Relaxed structures from a DFT study of these cases:
- N on O's site with added H near the interface of amorphous Al2O3 on amorphous InGa3Zn2O8
- N on O's site near the interface of amorphous Al2O3 on amorphous InGa3Zn2O8

They can include metastable forms and reference structures, such as a clean host or a free molecule. Learned potentials proposed many of the starting structures, and made any amorphous part.

A periodic cell (Al52Ga30HIn10NO157Zn20, charge +3, net moment 1 μB), relaxed in HSE06:
271
Lattice="11 0 0 0 11 0 0 0 25.3497" pbc="T T T"
O 7.85 9.35 0.209
Ga 8.316 3.928 0.262
O 0.279 9.895 0.291
In 2.542 3.854 0.376
Zn 7.481 0.286 0.619
O 5.55 7.145 0.568
Zn 3.618 0.644 0.68
Ga 5.527 5.214 0.934
Ga 9.57 9.082 0.928
Ga 3.428 7.291 0.994
O 3.67 5.421 1.125
O 8.924 5.494 1.098
O 5.829 3.188 1.174
In 10.966 6.181 1.24
O 1.506 7.699 1.199
O 8.985 2.856 1.608
O 2.994 2.28 1.664
Zn 10.93 2.884 1.665
O 0.36 1.003 1.75
O 3.269 10.105 1.765
Zn 1.431 9.652 1.909
O 6.251 0.354 2.148
O 8.967 10.535 2.12
O 9.848 7.781 2.326
O 0.702 4.492 2.358
Ga 6.016 2.09 2.601
Zn 8.277 6.394 2.739
O 3.938 7.78 2.748
O 5.969 5.51 2.767
O 7.214 7.99 3.035
Ga 10.272 0.379 3.106
Zn 8.659 3.639 3.297
Ga 2.789 2.004 3.442
Ga 5.604 7.272 3.357
In 7.255 9.998 3.398
Ga 3.84 9.892 3.471
O 0.334 9.824 3.594
O 4.619 2.539 3.846
O 7.234 2.426 3.947
Zn 4.731 4.573 3.875
O 0.912 6.734 3.928
Ga 10.664 8.071 3.966
Ga 1.226 4.829 4.084
O 2.846 0.358 4.165
O 9.951 1.799 4.28
O 8.661 5.231 4.296
Zn 2.774 7.132 4.255
O 5.413 9.746 4.386
O 1.723 2.953 4.563
O 3.076 5.211 4.685
O 8.52 10.648 4.943
O 2.95 8.897 5.004
Zn 1.569 10.292 5.094
Ga 8.252 1.49 5.209
O 5.164 7.194 5.176
Ga 5.421 2.448 5.553
O 5.85 4.252 5.619
O 9.987 8.006 5.655
Zn 10.667 2.882 5.805
O 0.476 4.681 5.825
Ga 4.61 8.824 5.947
O 6.6 1.195 6.182
In 7.758 4.956 6.177
Zn 4.765 5.823 6.419
O 8.711 2.856 6.483
In 2.39 3.842 6.502
Zn 10.644 6.281 6.581
O 3.989 2.42 6.747
In 8.972 9.514 6.65
O 0.551 10.293 6.693
O 4.488 10.401 6.992
O 6.979 9.112 7.22
O 0.874 2.438 7.413
Ga 6.26 10.795 7.372
O 9.076 5.718 7.506
Zn 1.538 0.622 7.632
O 1.134 7.051 7.566
O 6.248 5.952 7.705
O 3.562 5.06 7.756
O 4.153 7.985 7.751
Ga 0.731 8.773 7.775
O 8.681 0.221 8.012
In 7.921 2.178 8.402
Ga 4.369 1.865 8.45
Zn 2.775 6.709 8.546
O 9.973 8.937 8.538
Ga 3.79 9.713 8.636
O 6.037 1.102 8.739
In 6.107 7.773 8.768
O 3.055 0.68 8.865
O 1.985 9.392 8.923
Ga 5.372 4.775 8.971
O 7.029 3.91 9.136
Ga 0.211 2.625 9.154
Zn 8.707 5.021 9.249
O 9.501 3.087 9.581
O 5.362 9.596 9.649
O 0.104 0.791 9.684
O 4.366 3.235 9.682
Ga 9.511 10.756 9.652
O 1.439 3.815 9.837
O 4.889 6.24 10.034
Ga 9.447 7.839 9.956
O 7.67 7.425 10.124
O 10.051 6.165 10.316
Zn 1.756 10.929 10.274
Zn 6.23 0.115 10.533
O 8.174 0.733 10.62
O 2.187 6.768 10.728
Ga 2.907 3.169 10.783
O 9.856 9.384 11.018
In 0.701 5.294 11.18
O 2.812 9.759 11.334
O 2.299 1.594 11.509
Ga 3.952 6.128 11.588
In 9.104 2.295 11.673
Zn 7.425 6.664 11.895
Ga 2.118 8.243 11.928
H 9.269 5.05 12.018
O 5.28 0.795 12.117
O 10.738 3.534 12.081
O 3.139 4.493 12.065
O 8.332 4.894 12.158
Zn 3.566 0.082 12.478
O 5.755 5.638 12.524
Ga 9.859 9.133 12.849
Ga 1.048 1.427 12.886
O 3.568 7.462 12.866
O 10.232 1.021 13.042
O 8.235 8.134 13.009
O 0.563 8.272 13.025
N 5.912 4.51 13.249
O 7.685 2.424 13.271
O 0.479 5.644 13.289
Ga 6.331 1.209 13.521
O 1.935 10.977 13.593
Zn 4.026 4.083 13.744
Al 0.083 4.019 13.82
Al 7.861 4.207 13.772
O 1.339 2.787 14.021
Al 0.597 7.03 14.329
O 6.723 10.554 14.314
Ga 7.211 8.809 14.361
O 9.696 9.934 14.518
O 9.493 3.909 14.586
Al 3.763 7.529 14.652
O 7.596 5.714 14.782
Ga 9.722 0.816 14.86
O 4.204 5.8 15.043
O 5.782 7.716 15.025
O 3.412 9.258 15.129
O 5.595 1.626 15.22
O 2.089 6.864 15.189
Al 2.101 10.499 15.25
O 10.264 7.345 15.44
O 3.293 3.531 15.5
Al 5.923 5.859 15.511
Al 1.554 2.575 15.829
O 0.822 4.349 15.837
Al 2.54 5.231 15.856
Al 8.682 6.6 15.903
O 2.416 1.037 16.04
O 10.711 1.936 16.017
O 8.12 8.379 16.048
Al 6.517 0.286 16.073
O 8.332 0.51 16.077
Al 10.021 9.04 16.087
O 0.714 9.744 16.088
Al 4.792 2.859 16.241
Al 9.96 3.681 16.384
O 5.922 4.218 16.369
O 5.743 9.83 16.666
Al 4.094 9.346 16.77
O 8.286 3.029 16.917
O 9.131 5.268 16.955
Al 6.373 8.168 16.951
O 6.858 6.399 17.102
O 4.331 7.683 17.218
Al 7.425 4.509 17.319
Al 8.242 1.457 17.578
O 2.676 5.372 17.597
O 2.941 10.251 17.587
O 4.328 2.127 17.721
O 6.593 0.988 17.843
O 1.677 2.642 17.782
Al 1.233 9.671 17.817
Al 2.793 1.099 17.933
O 10.271 9.163 18.081
O 10.472 3.54 18.215
Al 3.015 7.005 18.225
O 1.54 8 18.244
Al 1.338 4.386 18.396
Al 0.085 1.879 18.548
O 1.004 0.266 18.587
O 9.507 0.933 18.627
O 0.274 5.78 18.602
O 6.915 8.439 18.593
Al 9.616 5.098 18.937
Al 7.385 6.767 19.046
Al 10.89 7.456 18.994
Al 5.306 1.56 19.132
O 7.62 4.827 19.055
O 9.131 6.9 19.075
Al 9.578 10.307 19.367
O 3.551 0.893 19.631
O 4.701 9.229 19.674
Al 6.428 9.697 19.793
O 3.54 6.744 19.858
O 6.134 2.854 20.144
O 1.983 4.257 20.109
O 6.044 6.382 20.147
O 8.121 10.064 20.229
O 0.605 1.926 20.26
O 5.967 0.402 20.369
Al 1.065 0.179 20.493
Al 6.222 4.626 20.564
O 2.126 9.73 20.556
Al 3.789 10.407 20.624
O 9.899 4.754 20.663
O 0.28 7.497 20.716
Al 4.927 7.724 20.713
O 10.543 10.341 20.799
Al 3.031 5.459 20.91
Al 1.413 3.035 21.279
O 4.465 4.527 21.384
O 6.406 8.698 21.388
Al 6.755 1.676 21.495
Al 0.143 5.824 21.572
Al 1.796 8.161 21.577
O 8.412 2.368 21.941
O 3.642 8.259 21.917
Al 7.783 9.631 21.937
O 7.3 4.861 22.027
O 1.887 6.249 21.984
Al 8.982 4.222 22.099
O 1.119 0.413 22.276
O 2.775 2.439 22.271
O 0.481 3.976 22.4
O 4.032 10.958 22.39
Al 4.26 3.312 22.641
Al 10.736 10.215 22.628
O 7.109 0.118 22.713
O 5.739 2.383 22.809
O 9.865 5.971 22.826
O 9.224 9.072 22.77
Al 2.598 0.807 23.036
O 0.909 8.849 23.063
O 5.122 6.467 23.167
Al 6.654 5.778 23.403
Al 4.268 7.919 23.506
Al 5.468 10.829 23.465
Al 8.802 1.754 23.569
Al 9.341 7.46 23.566
O 10.092 0.56 23.903
O 9.344 3.598 23.942
O 7.648 7.136 23.975
Al 0.112 3.971 24.083
O 5.485 9.148 24.054
O 4.15 3.469 24.394
O 2.19 0.525 24.688
Al 5.784 2.565 24.738
O 2.954 8.001 24.655
O 6.694 4.608 24.79
Al 1.126 8.391 24.803
O 5.19 0.836 24.885
O 7.589 1.928 24.855
O 0.973 5.156 25.018
O 10.346 7.7 25
Al 6.644 8.196 25.02
O 0.629 2.605 25.081
Al 0.493 0.75 25.247

A periodic cell (Al52Ga30HIn10NO157Zn20, charge +2), relaxed in HSE06:
271
Lattice="11 0 0 0 11 0 0 0 25.3497" pbc="T T T"
O 7.853 9.341 0.211
Ga 8.329 3.927 0.269
O 0.282 9.892 0.293
In 2.551 3.853 0.375
Zn 7.481 0.276 0.62
O 5.574 7.157 0.614
Zn 3.619 0.638 0.679
Ga 5.535 5.216 0.937
Ga 9.573 9.075 0.929
Ga 3.436 7.297 0.996
O 3.678 5.426 1.114
O 8.936 5.492 1.109
O 5.823 3.178 1.176
In 10.975 6.18 1.241
O 1.512 7.698 1.196
O 8.993 2.852 1.612
O 2.992 2.274 1.664
Zn 10.939 2.88 1.665
O 0.357 0.996 1.753
O 3.271 10.097 1.764
Zn 1.431 9.652 1.914
O 8.968 10.528 2.122
O 6.256 0.345 2.152
O 9.855 7.777 2.327
O 0.712 4.487 2.354
Ga 6.02 2.084 2.604
O 5.97 5.502 2.775
Zn 8.285 6.381 2.755
O 3.935 7.776 2.755
Ga 10.269 0.373 3.114
O 7.228 7.977 3.069
Zn 8.673 3.619 3.312
Ga 2.794 2 3.445
Ga 5.606 7.267 3.359
In 7.257 9.99 3.407
Ga 3.837 9.878 3.474
O 0.337 9.82 3.599
O 4.622 2.532 3.847
O 7.239 2.416 3.948
Zn 4.739 4.569 3.892
O 0.917 6.727 3.918
Ga 10.668 8.064 3.97
Ga 1.23 4.821 4.084
O 2.843 0.348 4.159
O 9.947 1.799 4.285
O 8.661 5.212 4.308
Zn 2.778 7.124 4.271
O 5.412 9.727 4.383
O 1.724 2.947 4.561
O 3.074 5.202 4.682
O 8.534 10.638 4.942
O 2.947 8.893 5.01
Zn 1.572 10.295 5.109
Ga 8.247 1.477 5.223
O 5.15 7.18 5.178
Ga 5.42 2.437 5.558
O 5.851 4.241 5.628
O 9.98 7.984 5.651
Zn 10.655 2.879 5.821
O 0.47 4.674 5.82
Ga 4.609 8.813 5.958
O 6.587 1.163 6.158
In 7.755 4.941 6.196
Zn 4.755 5.822 6.439
O 8.7 2.837 6.502
In 2.383 3.837 6.51
Zn 10.649 6.271 6.599
O 3.985 2.417 6.74
In 8.979 9.5 6.655
O 0.526 10.27 6.688
O 4.493 10.394 6.989
O 6.981 9.099 7.221
O 0.87 2.435 7.413
Ga 6.265 10.785 7.381
O 9.082 5.699 7.515
O 1.159 7.037 7.556
Zn 1.478 0.595 7.68
O 6.245 5.946 7.713
O 3.549 5.057 7.758
O 4.15 7.981 7.762
Ga 0.73 8.749 7.779
O 8.676 0.209 8.008
Ga 4.361 1.864 8.443
In 7.931 2.173 8.45
O 9.972 8.911 8.534
Zn 2.776 6.69 8.623
Ga 3.786 9.716 8.635
O 6.034 1.109 8.728
In 6.099 7.769 8.784
O 3.053 0.678 8.858
O 1.974 9.413 8.908
Ga 5.378 4.775 8.994
Ga 0.223 2.646 9.159
O 7.037 3.917 9.152
Zn 8.703 5.045 9.28
O 0.119 0.789 9.638
O 9.518 3.107 9.589
O 5.37 9.612 9.639
O 4.371 3.233 9.675
Ga 9.51 10.771 9.652
O 1.451 3.835 9.825
O 4.851 6.245 10.03
Ga 9.432 7.841 9.973
O 7.663 7.383 10.127
O 10.058 6.174 10.328
Zn 1.767 10.942 10.288
Zn 6.224 0.138 10.536
O 8.174 0.795 10.579
O 2.167 6.775 10.707
Ga 2.913 3.189 10.781
O 9.825 9.409 11.006
In 0.715 5.308 11.2
O 2.808 9.75 11.328
O 2.301 1.605 11.491
In 9.105 2.345 11.687
Ga 4.065 6.115 11.68
Zn 7.398 6.63 11.924
Ga 2.101 8.226 11.912
O 5.275 0.799 12.119
O 10.785 3.535 12.084
O 3.15 4.5 12.066
O 8.335 4.827 12.137
H 9.269 5.038 12.05
Zn 3.568 0.067 12.481
O 5.76 5.739 12.59
Ga 9.837 9.149 12.846
Ga 1.048 1.45 12.869
O 3.529 7.475 12.875
O 10.238 1.034 13.01
O 8.22 8.155 12.98
O 0.535 8.28 13.011
O 7.721 2.379 13.297
O 0.454 5.66 13.307
Ga 6.325 1.218 13.531
N 5.912 4.54 13.507
O 1.931 10.991 13.576
Zn 4.037 4.021 13.73
Al 0.096 4.027 13.844
Al 7.848 4.191 13.782
O 1.355 2.788 14.019
Al 0.553 7.055 14.344
O 6.709 10.544 14.3
Ga 7.185 8.786 14.353
O 9.698 9.973 14.5
O 9.498 3.853 14.576
Al 3.712 7.533 14.667
Ga 9.702 0.857 14.832
O 7.712 5.748 14.778
O 4.1 5.818 15.03
O 5.778 7.647 14.991
Al 5.897 5.689 15.066
O 3.395 9.271 15.131
O 5.6 1.623 15.235
O 2.029 6.91 15.225
Al 2.081 10.507 15.233
O 3.288 3.52 15.51
O 10.239 7.378 15.47
Al 1.568 2.579 15.825
O 0.817 4.348 15.813
Al 2.525 5.246 15.835
O 2.416 1.031 16.038
O 10.713 1.935 16.021
Al 8.649 6.638 15.988
O 8.101 8.433 16.032
Al 6.517 0.259 16.063
O 8.324 0.535 16.063
Al 9.988 9.074 16.071
O 0.698 9.765 16.081
Al 4.811 2.893 16.235
O 5.921 4.273 16.331
Al 9.95 3.679 16.381
O 5.732 9.801 16.629
Al 4.082 9.36 16.77
O 8.261 3.057 16.925
Al 6.315 8.096 16.92
O 9.182 5.264 16.971
O 7.01 6.431 17.161
O 4.323 7.694 17.213
Al 7.41 4.576 17.288
Al 8.228 1.476 17.567
O 2.653 5.37 17.583
O 2.937 10.26 17.604
O 4.348 2.143 17.713
O 1.684 2.637 17.778
Al 1.221 9.679 17.802
O 6.595 0.95 17.856
Al 2.806 1.111 17.918
O 10.264 9.177 18.081
O 10.489 3.54 18.214
Al 3.002 7.001 18.198
O 1.534 8.012 18.245
Al 1.335 4.382 18.395
Al 0.087 1.877 18.537
O 0.992 0.26 18.594
O 9.497 0.949 18.619
O 0.287 5.783 18.642
O 6.883 8.459 18.569
Al 9.614 5.099 18.923
Al 7.396 6.792 19.011
Al 10.891 7.466 18.994
Al 5.314 1.569 19.123
O 7.623 4.817 19.059
O 9.143 6.911 19.091
Al 9.578 10.323 19.357
O 3.55 0.921 19.623
O 4.692 9.25 19.664
O 3.544 6.743 19.829
Al 6.426 9.712 19.764
O 6.143 2.853 20.148
O 2.002 4.245 20.103
O 6.058 6.396 20.136
O 8.117 10.081 20.218
O 0.608 1.927 20.255
O 5.945 0.405 20.38
Al 1.065 0.182 20.49
Al 6.262 4.637 20.531
O 2.146 9.746 20.582
Al 3.806 10.443 20.612
O 9.9 4.753 20.657
O 0.283 7.519 20.721
Al 4.927 7.737 20.663
O 10.539 10.347 20.798
Al 3.043 5.46 20.89
Al 1.422 3.033 21.273
O 4.482 4.543 21.382
O 6.4 8.707 21.372
Al 6.753 1.679 21.495
Al 0.142 5.833 21.548
Al 1.807 8.163 21.571
O 8.415 2.364 21.946
O 3.659 8.211 21.909
Al 7.781 9.631 21.919
O 7.312 4.86 22.026
O 1.887 6.24 21.962
Al 8.994 4.218 22.093
O 1.114 0.423 22.279
O 2.786 2.442 22.27
O 0.478 3.961 22.396
O 4.032 10.953 22.395
Al 4.27 3.325 22.635
Al 10.738 10.215 22.621
O 7.109 0.114 22.712
O 5.744 2.387 22.815
O 9.878 5.972 22.822
O 9.221 9.071 22.761
Al 2.599 0.809 23.033
O 0.916 8.852 23.063
O 5.119 6.428 23.267
Al 6.667 5.761 23.409
Al 4.275 7.9 23.501
Al 5.471 10.815 23.462
Al 8.803 1.751 23.572
Al 9.348 7.459 23.557
O 10.091 0.555 23.909
O 9.348 3.596 23.948
O 7.658 7.127 23.974
O 5.49 9.133 24.048
Al 0.119 3.967 24.078
O 4.154 3.461 24.394
O 2.192 0.524 24.688
Al 5.785 2.554 24.74
O 2.962 8.007 24.655
O 6.711 4.601 24.806
Al 1.133 8.393 24.802
O 5.194 0.823 24.885
O 7.591 1.918 24.859
O 0.979 5.151 25.017
O 10.35 7.699 24.996
Al 6.648 8.183 25.018
O 0.632 2.601 25.082
Al 0.494 0.746 25.246

A periodic cell (Al52Ga30In10NO157Zn20, charge +4, net moment 1 μB), relaxed in r2SCAN:
270
Lattice="11 0 0 0 11 0 0 0 25.3497" pbc="T T T"
Ga 8.263 3.885 0.197
O 7.773 9.367 0.218
In 2.496 3.805 0.337
O 0.281 9.867 0.287
O 5.441 7.05 0.403
Zn 7.416 0.323 0.663
Zn 3.65 0.648 0.754
Ga 5.577 5.196 0.912
Ga 9.523 9.116 0.886
O 8.818 5.469 1.045
Ga 3.4 7.22 1.039
O 5.871 3.224 1.148
In 10.878 6.184 1.236
O 1.483 7.671 1.228
O 3.66 5.299 1.3
O 9.004 2.797 1.501
Zn 10.944 2.865 1.628
O 0.383 0.999 1.716
O 3.014 2.302 1.72
Zn 1.449 9.611 1.896
O 3.253 10.193 1.945
O 8.92 10.566 2.075
O 6.226 0.447 2.251
O 0.599 4.504 2.337
O 9.748 7.813 2.285
Ga 6.034 2.215 2.648
Zn 8.171 6.433 2.633
O 5.935 5.495 2.786
O 3.929 7.705 2.776
Ga 10.244 0.398 3.044
O 7.106 7.996 3.005
Zn 8.793 3.704 3.133
Zn 4.2 4.679 3.26
In 7.231 10.002 3.429
Ga 2.769 2.033 3.501
Ga 5.561 7.213 3.52
O 0.302 9.843 3.54
Ga 3.851 10.007 3.637
O 4.594 2.749 3.837
O 7.283 2.68 3.917
O 0.799 6.799 3.895
Ga 10.538 8.114 3.927
Ga 1.036 4.899 4.073
O 8.855 5.311 4.106
O 9.966 1.865 4.151
Zn 2.663 7.18 4.255
O 2.887 0.469 4.425
O 1.628 2.993 4.539
O 2.916 5.258 4.544
O 5.426 9.71 4.503
O 8.572 10.72 4.886
O 2.943 8.907 5.024
Zn 1.457 10.22 5.035
Ga 8.272 1.574 5.088
O 5.177 7.139 5.335
Ga 5.46 2.692 5.509
O 9.976 8.17 5.646
Zn 10.851 2.751 5.73
O 0.361 4.753 5.829
O 6.538 1.234 5.88
In 8.081 4.867 5.97
Ga 4.565 8.768 6.046
O 6.106 4.287 6.053
O 8.851 2.853 6.389
In 2.372 4.055 6.432
Zn 10.703 6.475 6.591
O 3.981 2.458 6.713
Zn 4.995 5.774 6.685
In 9.038 9.673 6.694
O 0.964 10.582 6.795
Zn 2.488 0.863 6.978
O 4.38 10.5 6.962
Ga 6.173 10.969 7.133
O 7.018 9.342 7.241
O 1.157 2.427 7.254
O 9.044 5.934 7.386
O 1.204 7.343 7.405
O 3.417 5.263 7.663
Ga 0.888 9.061 7.83
O 9.054 0.406 7.908
O 4.298 8.124 7.881
O 6.126 6.103 8.225
In 8.19 2.278 8.372
Zn 2.767 6.894 8.433
O 6.212 1.257 8.549
Ga 4.561 2.1 8.452
O 10.124 9.122 8.596
Ga 3.927 9.844 8.73
O 3.306 0.836 8.935
In 6.378 8.03 8.858
Ga 0.537 2.651 8.968
O 2.165 9.39 9.089
Zn 9.014 5.251 9.169
O 9.879 3.312 9.341
O 7.453 3.968 9.351
Ga 5.889 4.856 9.517
Ga 9.783 10.923 9.602
O 4.601 3.446 9.699
O 1.665 3.909 9.743
O 5.497 9.764 9.756
O 0.3 1.012 9.856
O 7.958 7.46 10.095
Zn 1.891 0.039 10.17
O 10.378 6.355 10.184
Ga 9.684 8.05 10.158
Zn 6.553 0.279 10.392
O 8.373 1.022 10.387
Ga 3.072 3.296 10.729
O 2.467 6.878 10.718
O 5.633 5.985 11.004
O 10.16 9.652 11.063
In 0.863 5.377 11.18
In 9.306 2.687 11.377
O 2.831 9.935 11.469
O 2.656 1.73 11.61
Ga 3.99 6.213 11.708
Zn 7.548 6.303 11.804
Ga 2.295 8.328 12.014
Zn 3.947 0.22 12.087
O 5.667 0.842 12.058
O 0.173 3.526 12.068
O 5.76 3.543 12.105
O 8.272 4.39 12.081
O 3.155 4.585 12.084
O 10.285 1.158 12.68
Ga 1.089 1.718 12.672
Ga 10.783 10.064 12.788
O 3.686 7.513 12.979
O 8.007 7.662 12.995
O 0.773 8.413 13.085
N 5.455 3.347 13.199
O 0.587 5.795 13.305
O 1.351 10.996 13.501
Ga 6.449 1.038 13.675
O 8.004 2.055 13.752
Al 8.11 3.921 13.767
Al 0.299 4.158 13.835
Zn 3.448 3.851 13.853
O 1.605 2.882 14.009
Ga 7.144 8.554 14.215
O 9.611 10.153 14.189
O 6.855 4.895 14.409
Al 0.55 7.188 14.407
O 6.685 10.341 14.389
Ga 9.514 1.058 14.543
O 9.692 3.958 14.47
Al 3.715 7.503 14.792
O 4.07 5.643 14.979
O 5.675 7.581 15.076
O 3.238 9.298 15.117
Al 1.879 10.521 15.131
O 5.606 1.454 15.338
O 2.037 6.874 15.298
Al 5.764 5.634 15.537
O 10.245 7.581 15.566
O 10.692 1.948 15.785
O 3.265 3.429 15.765
O 0.848 4.33 15.829
Al 9.735 9.412 15.818
Al 1.574 2.489 15.878
O 2.412 0.947 15.978
Al 2.502 5.228 15.951
Al 6.572 0.084 16.115
O 8.51 0.158 16.142
O 8.025 8.46 16.053
O 0.504 9.871 16.085
Al 10.007 3.654 16.262
Al 4.74 2.645 16.402
Al 8.911 6.914 16.593
O 8.316 2.909 16.663
O 5.755 4.087 16.666
O 9.083 5.173 16.689
Al 3.926 9.406 16.758
O 5.6 9.804 16.756
Al 6.214 8.112 16.863
O 6.861 6.328 16.962
O 4.191 7.677 17.118
Al 7.444 4.378 17.162
Al 8.39 1.371 17.431
O 2.649 5.36 17.684
O 2.813 10.193 17.734
O 6.729 0.992 17.752
O 1.624 2.581 17.828
Al 1.054 9.65 17.816
O 4.285 1.833 17.923
O 10.399 3.49 18.139
Al 2.665 0.966 18.175
O 1.475 7.947 18.182
Al 2.975 7.024 18.266
O 10.293 9.168 18.32
Al 1.327 4.35 18.426
O 9.052 6.896 18.496
O 6.76 8.32 18.542
O 0.862 0.275 18.577
O 0.207 5.723 18.621
O 9.436 0.974 18.714
Al 0.011 1.874 18.657
O 7.682 4.772 18.901
Al 9.569 4.991 18.863
Al 7.26 6.645 18.88
Al 10.872 7.464 18.945
Al 5.63 1.558 19.032
Al 9.561 10.341 19.457
O 4.615 9.147 19.759
Al 6.337 9.594 19.779
O 3.523 6.715 19.902
O 2.94 0.691 20
O 6.22 2.837 20.129
O 1.952 4.195 20.128
O 6.027 6.282 20.087
O 8.057 9.958 20.189
O 5.948 0.38 20.285
O 0.47 1.93 20.35
Al 1.134 0.181 20.501
O 1.867 9.494 20.518
Al 6.16 4.572 20.578
O 9.758 4.788 20.621
O 0.07 7.405 20.708
Al 3.54 10.124 20.771
Al 2.984 5.41 20.904
Al 4.922 7.61 20.856
O 10.471 10.48 20.901
Al 1.378 2.988 21.314
O 4.425 4.458 21.371
O 6.383 8.632 21.406
Al 6.739 1.605 21.502
Al 0.043 5.77 21.548
Al 1.629 8.07 21.58
O 8.381 2.331 21.949
O 1.809 6.223 21.945
O 3.521 8.369 21.935
Al 7.761 9.588 21.911
O 7.246 4.83 22.009
Al 8.92 4.173 22.084
O 1.169 0.313 22.331
O 2.699 2.456 22.383
O 0.394 3.984 22.357
O 4.013 10.919 22.442
Al 4.22 3.272 22.646
Al 10.719 10.207 22.645
O 7.064 0.079 22.682
O 5.689 2.33 22.794
O 5.105 6.6 22.818
O 9.182 9.055 22.793
O 9.805 5.923 22.854
Al 2.61 0.789 23.083
O 0.82 8.761 23.086
Al 6.582 5.817 23.321
Al 4.2 7.955 23.492
Al 5.445 10.821 23.489
Al 8.81 1.733 23.572
Al 9.295 7.437 23.561
O 10.095 0.549 23.936
O 9.325 3.566 23.927
O 7.58 7.14 23.959
Al 0.078 4.006 24.058
O 5.417 9.145 24.09
O 4.154 3.509 24.401
Al 5.776 2.569 24.715
O 6.633 4.611 24.69
O 2.914 7.889 24.673
O 2.231 0.519 24.757
O 7.558 1.926 24.825
Al 1.083 8.328 24.81
O 5.2 0.833 24.931
O 0.659 2.619 25.032
O 0.955 5.186 25.004
O 10.282 7.675 25.017
Al 6.596 8.196 25.019
Al 0.508 0.732 25.236
